Relaxed structures from a DFT study of interstitial B at the Si core of the basal 30° Shockley partial in SiC (P63mc)

They can include metastable forms and reference structures, such as a clean host or a free molecule. Learned potentials proposed many of the starting structures, and made any amorphous part.

The defect in the perfect supercell (BC448Si448, charge -1), relaxed in r2SCAN:
897
Lattice="18.6574 -20.1532 -1.5388 18.6574 20.1532 1.5388 0 0 12.3107" pbc="T T T"
Si 17.759 -17.63 0.001
C 17.764 -15.734 0
Si 15.987 -15.109 0.002
Si 21.32 -15.12 0
C 15.991 -13.221 0.001
C 21.322 -13.23 0
Si 14.214 -12.591 0.001
Si 19.546 -12.597 0
Si 24.878 -12.598 0
C 14.217 -10.697 0
C 19.547 -10.702 0
C 24.879 -10.703 0
Si 10.663 -10.076 0
Si 15.994 -10.076 0
Si 21.325 -10.08 0
Si 26.657 -10.077 0
C 10.667 -8.189 0
C 15.995 -8.188 0
C 21.324 -8.191 0
C 26.656 -8.189 0
Si 7.115 -7.564 0
Si 12.442 -7.557 0
Si 17.771 -7.559 0
Si 23.101 -7.56 0
Si 28.435 -7.555 0
C 7.126 -5.67 0
C 12.445 -5.663 0
C 17.771 -5.664 0
C 23.098 -5.666 0
C 28.428 -5.66 0
Si 5.347 -5.052 0
Si 10.668 -5.04 0
Si 15.995 -5.04 0
Si 21.322 -5.042 0
Si 26.652 -5.039 0
Si 31.994 -5.025 0
C 5.359 -3.161 0
C 10.67 -3.152 0
C 15.993 -3.152 0
C 21.318 -3.153 0
C 26.639 -3.15 0
C 31.94 -3.132 0
Si 3.581 -2.537 0
Si 8.892 -2.522 0
Si 14.217 -2.52 0
Si 19.543 -2.522 0
Si 24.867 -2.521 0
Si 30.174 -2.514 0
Si 35.031 -2.277 0
C 3.556 -0.635 0
C 8.887 -0.627 0
C 14.215 -0.625 0
C 19.542 -0.628 0
C 24.866 -0.627 0
C 30.179 -0.616 0
C 35.442 -0.483 0
Si 5.33 -0.009 0
Si 10.662 -0.002 0
Si 15.991 -0.002 0
Si 21.318 -0.004 0
Si 26.642 -0.001 0
Si 31.952 0.018 0
Si 37.284 -0.027 0
C 18.651 -18.263 1.538
Si 20.429 -17.639 1.538
C 15.094 -15.72 1.545
C 20.432 -15.741 1.539
Si 18.655 -15.116 1.539
C 13.324 -13.219 1.54
C 18.657 -13.226 1.539
C 23.988 -13.23 1.539
Si 16.881 -12.593 1.539
Si 22.212 -12.599 1.539
C 11.551 -10.698 1.539
C 16.882 -10.699 1.539
C 22.213 -10.704 1.539
Si 13.328 -10.075 1.539
Si 18.659 -10.078 1.539
Si 23.99 -10.08 1.539
C 8.004 -8.193 1.54
C 13.331 -8.187 1.539
C 18.659 -8.189 1.539
C 23.989 -8.191 1.539
C 29.324 -8.185 1.539
Si 9.779 -7.559 1.539
Si 15.107 -7.557 1.539
Si 20.436 -7.56 1.539
Si 25.767 -7.559 1.539
C 9.784 -5.665 1.54
C 15.108 -5.663 1.539
C 20.434 -5.665 1.539
C 25.763 -5.664 1.539
C 31.097 -5.655 1.538
Si 8.007 -5.043 1.54
Si 13.331 -5.039 1.539
Si 18.658 -5.041 1.539
Si 23.987 -5.041 1.539
Si 29.32 -5.035 1.54
C 8.011 -3.154 1.541
C 13.331 -3.151 1.539
C 18.656 -3.153 1.539
C 23.98 -3.153 1.539
C 29.294 -3.145 1.543
Si 6.234 -2.527 1.542
Si 11.554 -2.52 1.539
Si 16.88 -2.521 1.539
Si 22.206 -2.522 1.539
Si 27.525 -2.519 1.541
C 0.877 -0.642 1.536
C 6.223 -0.629 1.539
C 11.551 -0.625 1.539
C 16.878 -0.627 1.539
C 22.204 -0.628 1.539
C 27.524 -0.623 1.54
C 32.825 -0.596 1.548
Si 2.659 -0.013 1.535
Si 7.997 -0.004 1.539
Si 13.326 -0.001 1.539
Si 18.654 -0.003 1.539
Si 23.98 -0.003 1.539
Si 29.3 0.004 1.542
C 2.66 1.881 1.538
C 7.996 1.886 1.539
C 13.326 1.887 1.539
C 18.655 1.884 1.539
C 23.982 1.884 1.539
C 29.307 1.894 1.54
Si 4.438 2.512 1.538
Si 9.772 2.519 1.539
Si 15.103 2.518 1.539
Si 20.431 2.515 1.539
Si 25.759 2.517 1.539
Si 31.084 2.53 1.542
C 4.44 4.41 1.539
C 9.773 4.414 1.539
C 15.103 4.412 1.539
C 20.433 4.407 1.539
C 25.763 4.411 1.539
C 31.089 4.424 1.541
Si 7.996 5.036 1.539
Si 13.327 5.039 1.539
Si 18.656 5.033 1.539
Si 23.986 5.033 1.539
Si 29.313 5.042 1.54
C 7.997 6.926 1.539
C 13.329 6.926 1.539
C 18.659 6.917 1.539
C 23.99 6.919 1.539
C 29.317 6.93 1.539
Si 22.213 7.547 1.539
Si 11.553 7.561 1.539
Si 16.883 7.555 1.539
Si 27.541 7.557 1.539
C 16.886 9.444 1.539
C 22.218 9.436 1.539
C 11.555 9.455 1.539
C 27.545 9.451 1.539
Si 13.335 10.083 1.539
Si 18.666 10.064 1.539
Si 23.992 10.067 1.539
C 18.678 11.941 1.539
C 13.338 11.971 1.539
C 24 11.952 1.539
Si 20.477 12.542 1.539
Si 15.123 12.613 1.539
C 20.515 14.386 1.539
C 15.112 14.504 1.539
Si 18.703 15.003 1.539
B 17.685 16.679 1.539
C 19.145 16.825 1.539
Si 32.771 -2.497 1.584
Si 34.597 0.064 1.561
C 34.624 1.936 1.555
Si 16.065 15.173 3.011
Si 17.762 -17.634 3.078
C 17.764 -15.736 3.078
Si 15.988 -15.107 3.081
Si 21.321 -15.119 3.078
C 15.992 -13.22 3.079
C 21.323 -13.229 3.078
Si 14.215 -12.591 3.078
Si 19.546 -12.597 3.078
Si 24.878 -12.598 3.078
C 14.217 -10.697 3.078
C 19.547 -10.702 3.078
C 24.878 -10.703 3.078
Si 10.663 -10.077 3.078
Si 15.994 -10.076 3.078
Si 21.325 -10.08 3.078
Si 26.657 -10.078 3.078
C 10.667 -8.189 3.078
C 15.995 -8.188 3.078
C 21.324 -8.191 3.078
C 26.656 -8.189 3.078
Si 7.116 -7.562 3.08
Si 12.442 -7.557 3.078
Si 17.771 -7.558 3.078
Si 23.101 -7.56 3.078
Si 28.435 -7.556 3.078
C 7.125 -5.669 3.081
C 12.445 -5.663 3.078
C 17.771 -5.664 3.078
C 23.098 -5.666 3.078
C 28.428 -5.662 3.078
Si 5.348 -5.047 3.081
Si 10.669 -5.04 3.079
Si 15.995 -5.04 3.078
Si 21.322 -5.042 3.078
Si 26.652 -5.04 3.078
Si 31.996 -5.033 3.075
C 5.366 -3.157 3.091
C 10.67 -3.151 3.079
C 15.994 -3.152 3.078
C 21.317 -3.154 3.077
C 26.639 -3.151 3.08
C 31.916 -3.144 3.11
Si 3.594 -2.532 3.094
Si 8.893 -2.522 3.079
Si 14.218 -2.52 3.078
Si 19.543 -2.522 3.078
Si 24.866 -2.522 3.079
Si 30.165 -2.516 3.095
C 3.556 -0.631 3.079
C 8.888 -0.626 3.078
C 14.215 -0.625 3.078
C 19.541 -0.628 3.078
C 24.865 -0.627 3.079
C 30.18 -0.617 3.084
C 35.522 -0.598 3.072
Si 5.331 -0.006 3.078
Si 10.662 -0.001 3.078
Si 15.991 -0.002 3.078
Si 21.317 -0.004 3.078
Si 26.641 -0.001 3.079
Si 31.955 0.015 3.088
Si 37.307 -0.004 3.073
C 5.33 1.885 3.078
C 10.662 1.888 3.078
C 15.99 1.886 3.078
C 21.319 1.883 3.078
C 26.645 1.888 3.079
C 31.967 1.905 3.085
Si 7.106 2.517 3.078
Si 12.438 2.52 3.078
Si 17.767 2.516 3.078
Si 23.095 2.515 3.078
Si 28.421 2.522 3.079
Si 33.744 2.544 3.09
C 7.107 4.412 3.078
C 12.439 4.414 3.078
C 17.768 4.409 3.078
C 23.098 4.408 3.078
C 28.425 4.417 3.079
Si 5.329 5.034 3.077
Si 10.662 5.039 3.078
Si 15.992 5.037 3.078
Si 21.322 5.031 3.078
Si 26.65 5.037 3.078
Si 31.976 5.048 3.081
C 10.663 6.927 3.078
C 15.993 6.922 3.078
C 21.325 6.916 3.079
C 26.654 6.924 3.078
Si 19.548 7.547 3.079
Si 8.887 7.558 3.078
Si 14.218 7.56 3.078
Si 24.877 7.552 3.078
Si 30.205 7.561 3.078
C 19.553 9.435 3.08
C 24.881 9.445 3.079
C 8.888 9.453 3.078
C 14.219 9.452 3.078
Si 10.667 10.08 3.078
Si 15.998 10.078 3.077
Si 21.333 10.054 3.085
Si 26.656 10.073 3.078
C 21.345 11.928 3.091
C 16.002 11.96 3.077
Si 12.448 12.604 3.076
Si 17.79 12.568 3.094
Si 23.113 12.581 3.08
C 17.813 14.427 3.116
C 23.13 14.473 3.084
Si 21.348 15.086 3.071
C 21.411 16.983 3.112
Si 19.647 17.612 3.093
C 15.835 17.06 3.172
C 18.652 -18.265 4.617
Si 20.43 -17.639 4.617
C 15.097 -15.731 4.617
C 20.432 -15.741 4.617
Si 18.655 -15.116 4.617
C 13.326 -13.221 4.617
C 18.657 -13.226 4.617
C 23.988 -13.229 4.617
Si 16.882 -12.592 4.617
Si 22.212 -12.599 4.617
C 11.552 -10.699 4.617
C 16.883 -10.698 4.617
C 22.213 -10.703 4.617
Si 13.329 -10.075 4.617
Si 18.66 -10.077 4.617
Si 23.99 -10.08 4.617
C 8.006 -8.192 4.618
C 13.331 -8.187 4.617
C 18.66 -8.189 4.617
C 23.989 -8.191 4.617
C 29.322 -8.187 4.616
Si 9.779 -7.558 4.617
Si 15.107 -7.557 4.617
Si 20.436 -7.56 4.617
Si 25.767 -7.559 4.617
C 9.784 -5.664 4.618
C 15.108 -5.663 4.617
C 20.434 -5.665 4.617
C 25.762 -5.665 4.616
C 31.096 -5.66 4.616
Si 8.008 -5.042 4.618
Si 13.332 -5.039 4.617
Si 18.658 -5.041 4.617
Si 23.986 -5.042 4.616
Si 29.318 -5.039 4.618
C 8.013 -3.152 4.621
C 13.332 -3.151 4.617
C 18.656 -3.153 4.617
C 23.977 -3.153 4.616
C 29.287 -3.149 4.628
Si 6.237 -2.524 4.623
Si 11.556 -2.52 4.617
Si 16.88 -2.521 4.617
Si 22.204 -2.522 4.616
Si 27.521 -2.52 4.622
Si 32.858 -2.516 4.617
C 0.883 -0.627 4.614
C 6.223 -0.627 4.618
C 11.552 -0.625 4.617
C 16.878 -0.627 4.617
C 22.203 -0.628 4.617
C 27.525 -0.624 4.619
C 32.858 -0.616 4.616
Si 2.662 -0.008 4.615
Si 7.998 -0.002 4.617
Si 13.327 -0.001 4.617
Si 18.654 -0.003 4.617
Si 23.979 -0.003 4.617
Si 29.301 0.003 4.621
Si 34.638 0.007 4.618
C 2.662 1.884 4.616
C 7.996 1.887 4.617
C 13.326 1.887 4.617
C 18.654 1.884 4.617
C 23.981 1.885 4.617
C 29.306 1.894 4.619
C 34.638 1.899 4.619
Si 4.439 2.514 4.616
Si 9.773 2.519 4.617
Si 15.103 2.519 4.617
Si 20.431 2.515 4.617
Si 25.758 2.518 4.617
Si 31.082 2.528 4.621
C 4.441 4.411 4.617
C 9.773 4.414 4.617
C 15.103 4.412 4.617
C 20.433 4.407 4.617
C 25.762 4.412 4.617
C 31.088 4.423 4.619
Si 7.996 5.037 4.617
Si 13.327 5.039 4.617
Si 18.656 5.033 4.617
Si 23.986 5.033 4.617
Si 29.313 5.042 4.618
C 7.997 6.925 4.617
C 13.329 6.926 4.617
C 18.658 6.918 4.618
C 23.99 6.918 4.617
C 29.317 6.93 4.617
Si 22.214 7.546 4.619
Si 11.553 7.561 4.617
Si 16.882 7.555 4.617
Si 27.541 7.557 4.617
C 16.885 9.446 4.618
C 22.221 9.434 4.623
C 11.555 9.455 4.617
C 27.545 9.451 4.617
Si 13.335 10.084 4.616
Si 18.668 10.059 4.623
Si 23.993 10.068 4.619
C 18.675 11.932 4.629
C 13.336 11.972 4.615
C 24.001 11.954 4.621
Si 15.118 12.62 4.609
Si 20.445 12.579 4.617
C 15.124 14.513 4.593
C 20.455 14.477 4.618
Si 18.673 15.097 4.613
C 18.653 17.001 4.591
Si 16.857 17.659 4.611
Si 15.998 15.118 6.142
Si 19.541 17.627 6.146
Si 17.762 -17.634 6.156
C 17.764 -15.736 6.156
Si 15.988 -15.107 6.153
Si 21.321 -15.119 6.156
C 15.992 -13.22 6.154
C 21.323 -13.229 6.156
Si 14.215 -12.591 6.155
Si 19.546 -12.597 6.155
Si 24.878 -12.598 6.156
C 14.217 -10.697 6.155
C 19.547 -10.702 6.155
C 24.878 -10.703 6.156
Si 10.664 -10.077 6.155
Si 15.994 -10.076 6.156
Si 21.325 -10.08 6.156
Si 26.656 -10.078 6.156
C 10.668 -8.189 6.155
C 15.995 -8.188 6.156
C 21.324 -8.191 6.156
C 26.655 -8.19 6.156
Si 7.115 -7.561 6.156
Si 12.443 -7.557 6.156
Si 17.771 -7.558 6.156
Si 23.101 -7.56 6.155
Si 28.434 -7.558 6.156
C 7.12 -5.666 6.156
C 12.446 -5.663 6.156
C 17.771 -5.664 6.156
C 23.098 -5.666 6.155
C 28.426 -5.664 6.156
Si 5.34 -5.043 6.155
Si 10.67 -5.04 6.156
Si 15.995 -5.04 6.156
Si 21.322 -5.042 6.155
Si 26.65 -5.041 6.156
Si 31.988 -5.037 6.156
C 5.34 -3.153 6.156
C 10.674 -3.151 6.156
C 15.994 -3.151 6.156
C 21.317 -3.154 6.155
C 26.631 -3.152 6.156
C 31.972 -3.145 6.156
Si 3.554 -2.526 6.156
Si 8.898 -2.521 6.156
Si 14.218 -2.52 6.156
Si 19.543 -2.522 6.155
Si 24.862 -2.522 6.155
Si 30.192 -2.518 6.156
C 3.553 -0.628 6.156
C 8.889 -0.625 6.156
C 14.215 -0.625 6.156
C 19.541 -0.628 6.156
C 24.863 -0.627 6.155
C 30.193 -0.62 6.156
C 35.529 -0.619 6.155
Si 5.33 -0.005 6.156
Si 10.663 0 6.156
Si 15.991 -0.002 6.156
Si 21.317 -0.004 6.155
Si 26.639 0 6.156
Si 31.972 0.004 6.156
C 5.329 1.885 6.155
C 10.662 1.888 6.156
C 15.99 1.886 6.156
C 21.318 1.883 6.156
C 26.643 1.888 6.156
C 31.973 1.896 6.156
Si 7.106 2.517 6.155
Si 12.438 2.52 6.156
Si 17.767 2.516 6.156
Si 23.095 2.515 6.156
Si 28.419 2.523 6.156
Si 33.752 2.527 6.156
C 7.107 4.412 6.155
C 12.439 4.414 6.156
C 17.767 4.408 6.156
C 23.098 4.408 6.156
C 28.424 4.417 6.156
Si 5.33 5.034 6.155
Si 10.662 5.039 6.155
Si 15.992 5.037 6.156
Si 21.321 5.031 6.156
Si 26.649 5.037 6.156
Si 31.979 5.045 6.156
C 10.663 6.927 6.155
C 15.993 6.924 6.156
C 21.325 6.915 6.157
C 26.654 6.925 6.156
Si 19.549 7.548 6.158
Si 8.887 7.558 6.155
Si 14.218 7.561 6.155
Si 24.877 7.553 6.156
Si 30.206 7.56 6.156
C 19.555 9.436 6.16
C 24.883 9.446 6.157
C 8.887 9.452 6.155
C 14.22 9.454 6.155
Si 10.666 10.079 6.155
Si 15.998 10.082 6.154
Si 21.329 10.067 6.157
Si 26.657 10.074 6.156
C 15.999 11.969 6.153
C 21.335 11.954 6.159
Si 12.446 12.601 6.155
Si 17.78 12.593 6.154
Si 23.108 12.589 6.156
C 17.779 14.489 6.157
C 23.114 14.484 6.157
Si 21.333 15.106 6.154
C 15.987 17.013 6.157
C 21.329 16.998 6.155
C 18.651 -18.263 7.696
Si 20.429 -17.639 7.695
C 15.094 -15.72 7.688
C 20.432 -15.741 7.694
Si 18.655 -15.116 7.694
C 13.324 -13.219 7.694
C 18.657 -13.226 7.694
C 23.988 -13.23 7.695
Si 16.881 -12.593 7.694
Si 22.212 -12.599 7.695
C 11.552 -10.698 7.694
C 16.882 -10.699 7.694
C 22.212 -10.704 7.694
Si 13.328 -10.075 7.694
Si 18.659 -10.078 7.694
Si 23.99 -10.08 7.694
C 8.006 -8.192 7.693
C 13.331 -8.187 7.695
C 18.659 -8.189 7.694
C 23.989 -8.191 7.694
C 29.322 -8.188 7.695
Si 9.779 -7.558 7.694
Si 15.107 -7.557 7.694
Si 20.436 -7.56 7.694
Si 25.767 -7.559 7.695
C 9.784 -5.664 7.693
C 15.108 -5.663 7.695
C 20.434 -5.665 7.694
C 25.762 -5.665 7.695
C 31.096 -5.66 7.695
Si 8.008 -5.042 7.693
Si 13.332 -5.039 7.695
Si 18.658 -5.041 7.694
Si 23.986 -5.042 7.694
Si 29.318 -5.039 7.693
C 8.013 -3.152 7.69
C 13.332 -3.151 7.695
C 18.656 -3.153 7.694
C 23.977 -3.153 7.695
C 29.287 -3.149 7.683
Si 6.237 -2.524 7.688
Si 11.556 -2.52 7.695
Si 16.88 -2.521 7.695
Si 22.204 -2.522 7.695
Si 27.521 -2.52 7.689
Si 32.858 -2.516 7.694
C 0.883 -0.627 7.697
C 6.223 -0.627 7.693
C 11.552 -0.625 7.694
C 16.878 -0.627 7.694
C 22.203 -0.628 7.694
C 27.525 -0.624 7.692
C 32.858 -0.616 7.695
Si 2.662 -0.008 7.696
Si 7.998 -0.002 7.694
Si 13.327 -0.001 7.694
Si 18.654 -0.004 7.694
Si 23.979 -0.003 7.694
Si 29.301 0.003 7.69
Si 34.638 0.007 7.693
C 2.662 1.884 7.695
C 7.996 1.887 7.694
C 13.326 1.887 7.694
C 18.654 1.884 7.694
C 23.981 1.884 7.694
C 29.306 1.894 7.692
C 34.638 1.899 7.692
Si 4.439 2.514 7.695
Si 9.773 2.519 7.694
Si 15.103 2.519 7.695
Si 20.431 2.514 7.694
Si 25.758 2.518 7.694
Si 31.082 2.528 7.691
C 4.441 4.411 7.694
C 9.773 4.414 7.694
C 15.103 4.412 7.694
C 20.432 4.406 7.694
C 25.761 4.412 7.694
C 31.088 4.423 7.692
Si 7.996 5.037 7.695
Si 13.327 5.039 7.694
Si 18.655 5.032 7.694
Si 23.985 5.033 7.694
Si 29.313 5.042 7.694
C 7.997 6.925 7.694
C 13.329 6.927 7.694
C 18.657 6.917 7.694
C 23.989 6.92 7.694
C 29.317 6.93 7.694
Si 11.553 7.56 7.694
Si 16.882 7.558 7.694
Si 22.213 7.55 7.694
Si 27.541 7.557 7.694
C 22.219 9.442 7.694
C 11.554 9.454 7.694
C 16.885 9.451 7.694
C 27.546 9.45 7.694
Si 13.333 10.081 7.694
Si 18.664 10.071 7.694
Si 23.994 10.071 7.694
C 13.333 11.967 7.694
C 18.667 11.958 7.694
C 23.999 11.958 7.694
Si 15.113 12.604 7.694
Si 20.442 12.59 7.694
C 15.11 14.499 7.694
C 20.444 14.485 7.694
Si 18.66 15.11 7.694
C 18.657 17.003 7.694
Si 16.874 17.633 7.694
Si 18.652 20.148 7.694
Si 17.759 -17.63 9.232
C 17.764 -15.734 9.233
Si 15.987 -15.109 9.231
Si 21.32 -15.12 9.234
C 15.991 -13.221 9.233
C 21.322 -13.23 9.233
Si 14.214 -12.591 9.233
Si 19.546 -12.597 9.233
Si 24.878 -12.598 9.233
C 14.217 -10.697 9.233
C 19.547 -10.702 9.233
C 24.878 -10.703 9.233
Si 10.663 -10.076 9.233
Si 15.994 -10.076 9.233
Si 21.325 -10.08 9.233
Si 26.657 -10.078 9.233
C 10.667 -8.189 9.233
C 15.995 -8.188 9.233
C 21.324 -8.191 9.233
C 26.656 -8.189 9.233
Si 7.116 -7.562 9.231
Si 12.442 -7.557 9.233
Si 17.771 -7.559 9.233
Si 23.101 -7.56 9.233
Si 28.435 -7.556 9.234
C 7.125 -5.669 9.23
C 12.445 -5.663 9.233
C 17.771 -5.664 9.233
C 23.098 -5.666 9.233
C 28.428 -5.662 9.233
Si 5.348 -5.047 9.23
Si 10.669 -5.04 9.233
Si 15.995 -5.04 9.233
Si 21.322 -5.042 9.233
Si 26.652 -5.04 9.233
Si 31.995 -5.033 9.236
C 5.366 -3.157 9.22
C 10.67 -3.151 9.233
C 15.994 -3.152 9.233
C 21.317 -3.154 9.234
C 26.639 -3.151 9.231
C 31.915 -3.144 9.201
Si 3.594 -2.532 9.217
Si 8.893 -2.522 9.232
Si 14.218 -2.52 9.234
Si 19.543 -2.522 9.233
Si 24.866 -2.522 9.232
Si 30.165 -2.516 9.216
C 3.556 -0.631 9.232
C 8.888 -0.626 9.233
C 14.215 -0.625 9.233
C 19.541 -0.628 9.233
C 24.865 -0.627 9.232
C 30.18 -0.617 9.227
C 35.522 -0.598 9.239
Si 5.331 -0.006 9.233
Si 10.662 -0.001 9.233
Si 15.991 -0.002 9.233
Si 21.317 -0.004 9.233
Si 26.641 -0.001 9.232
Si 31.955 0.015 9.223
Si 37.307 -0.004 9.238
C 5.33 1.885 9.233
C 10.662 1.888 9.233
C 15.99 1.885 9.233
C 21.319 1.883 9.233
C 26.645 1.888 9.232
C 31.967 1.905 9.226
Si 7.106 2.517 9.233
Si 12.438 2.52 9.233
Si 17.767 2.516 9.233
Si 23.095 2.515 9.233
Si 28.421 2.522 9.232
Si 33.744 2.544 9.221
C 7.107 4.412 9.233
C 12.438 4.414 9.233
C 17.767 4.408 9.233
C 23.098 4.408 9.233
C 28.425 4.417 9.233
Si 5.329 5.034 9.234
Si 10.662 5.039 9.233
Si 15.992 5.037 9.233
Si 21.321 5.031 9.233
Si 26.65 5.037 9.233
Si 31.976 5.048 9.231
C 10.663 6.927 9.233
C 15.993 6.924 9.233
C 21.325 6.915 9.232
C 26.654 6.924 9.233
Si 19.549 7.548 9.231
Si 8.887 7.558 9.233
Si 14.218 7.561 9.233
Si 24.878 7.553 9.233
Si 30.205 7.561 9.233
C 19.555 9.436 9.228
C 24.883 9.446 9.232
C 8.887 9.452 9.233
C 14.22 9.454 9.233
Si 10.666 10.079 9.233
Si 15.998 10.082 9.235
Si 21.329 10.067 9.231
Si 26.657 10.074 9.232
C 15.999 11.969 9.235
C 21.335 11.954 9.23
Si 12.446 12.601 9.234
Si 17.78 12.593 9.234
Si 23.108 12.589 9.232
C 17.779 14.489 9.232
C 23.114 14.484 9.232
Si 15.998 15.118 9.247
Si 21.333 15.106 9.235
C 15.987 17.013 9.232
C 21.329 16.998 9.233
Si 19.541 17.627 9.243
Si 32.771 -2.497 10.726
Si 34.597 0.064 10.75
C 18.643 -18.274 10.772
Si 20.423 -17.644 10.772
C 15.095 -15.721 10.772
C 20.43 -15.744 10.772
Si 18.654 -15.115 10.772
C 13.324 -13.219 10.772
C 18.657 -13.225 10.772
C 23.988 -13.23 10.772
Si 16.88 -12.594 10.772
Si 22.212 -12.599 10.772
C 11.551 -10.698 10.772
C 16.882 -10.699 10.772
C 22.213 -10.704 10.772
Si 13.328 -10.075 10.772
Si 18.659 -10.078 10.772
Si 23.99 -10.08 10.772
C 8.004 -8.193 10.771
C 13.331 -8.187 10.772
C 18.659 -8.19 10.772
C 23.989 -8.191 10.772
C 29.324 -8.185 10.772
Si 9.778 -7.559 10.772
Si 15.107 -7.557 10.772
Si 20.436 -7.56 10.772
Si 25.767 -7.559 10.772
C 9.784 -5.665 10.771
C 15.107 -5.663 10.772
C 20.434 -5.665 10.772
C 25.763 -5.664 10.772
C 31.097 -5.655 10.774
Si 8.007 -5.043 10.771
Si 13.331 -5.039 10.772
Si 18.658 -5.041 10.772
Si 23.987 -5.041 10.772
Si 29.32 -5.035 10.771
C 8.011 -3.154 10.771
C 13.331 -3.151 10.772
C 18.656 -3.153 10.772
C 23.98 -3.153 10.772
C 29.294 -3.145 10.768
Si 6.234 -2.527 10.769
Si 11.554 -2.52 10.772
Si 16.88 -2.521 10.772
Si 22.206 -2.522 10.772
Si 27.525 -2.519 10.771
C 0.877 -0.642 10.775
C 6.223 -0.629 10.772
C 11.551 -0.625 10.772
C 16.878 -0.627 10.772
C 22.204 -0.628 10.772
C 27.524 -0.623 10.771
C 32.825 -0.596 10.763
Si 2.659 -0.013 10.776
Si 7.997 -0.004 10.772
Si 13.326 -0.001 10.772
Si 18.654 -0.003 10.772
Si 23.98 -0.003 10.772
Si 29.3 0.004 10.77
C 2.66 1.881 10.773
C 7.996 1.886 10.772
C 13.326 1.887 10.772
C 18.655 1.884 10.772
C 23.983 1.884 10.772
C 29.307 1.894 10.771
C 34.624 1.936 10.757
Si 4.438 2.512 10.773
Si 9.772 2.519 10.772
Si 15.103 2.519 10.772
Si 20.431 2.515 10.772
Si 25.759 2.517 10.772
Si 31.084 2.53 10.769
C 4.44 4.41 10.772
C 9.773 4.413 10.772
C 15.103 4.412 10.772
C 20.433 4.407 10.772
C 25.763 4.411 10.772
C 31.089 4.424 10.771
Si 7.996 5.036 10.772
Si 13.327 5.039 10.772
Si 18.656 5.033 10.772
Si 23.987 5.032 10.772
Si 29.314 5.042 10.772
C 7.997 6.925 10.772
C 13.329 6.926 10.772
C 18.658 6.918 10.771
C 23.991 6.918 10.771
C 29.317 6.93 10.772
Si 22.214 7.546 10.769
Si 11.553 7.561 10.772
Si 16.882 7.555 10.772
Si 27.541 7.557 10.772
C 16.885 9.446 10.771
C 22.221 9.434 10.766
C 11.555 9.455 10.772
C 27.545 9.451 10.772
Si 13.335 10.084 10.773
Si 18.668 10.059 10.766
Si 23.993 10.068 10.77
C 18.675 11.932 10.759
C 13.336 11.972 10.773
C 24.001 11.954 10.768
Si 15.118 12.619 10.78
Si 20.445 12.579 10.772
C 15.123 14.513 10.796
C 20.455 14.477 10.771
Si 18.673 15.097 10.776
C 18.653 17.001 10.798
Si 16.857 17.659 10.778
C 15.835 17.06 12.216
C 5.329 1.883 12.311
C 10.662 1.887 12.311
C 15.99 1.886 12.311
C 21.319 1.883 12.311
C 26.645 1.888 12.311
C 31.967 1.907 12.311
Si 7.106 2.516 12.311
Si 12.438 2.519 12.311
Si 17.767 2.516 12.311
Si 23.096 2.515 12.311
Si 28.422 2.522 12.311
Si 33.744 2.542 12.311
C 7.107 4.412 12.311
C 12.438 4.414 12.311
C 17.768 4.409 12.311
C 23.098 4.408 12.311
C 28.426 4.416 12.311
Si 5.329 5.033 12.311
Si 10.662 5.039 12.311
Si 15.992 5.036 12.311
Si 21.322 5.031 12.31
Si 26.65 5.037 12.311
Si 31.977 5.047 12.311
C 10.663 6.927 12.311
C 15.993 6.922 12.311
C 21.325 6.916 12.31
C 26.654 6.924 12.311
Si 19.548 7.547 12.31
Si 8.887 7.558 12.311
Si 14.218 7.56 12.311
Si 24.877 7.552 12.31
Si 30.205 7.561 12.311
C 19.553 9.435 12.308
C 24.881 9.445 12.31
C 8.888 9.453 12.311
C 14.219 9.452 12.311
Si 10.667 10.08 12.311
Si 15.998 10.078 12.311
Si 21.333 10.054 12.304
Si 26.656 10.073 12.31
C 21.345 11.928 12.297
C 16.002 11.96 12.311
Si 12.448 12.604 12.312
Si 17.79 12.568 12.295
Si 23.113 12.581 12.308
C 17.813 14.428 12.273
C 23.13 14.473 12.305
Si 21.348 15.086 12.318
C 21.411 16.983 12.277
Si 19.647 17.612 12.296
Si 16.064 15.173 12.377
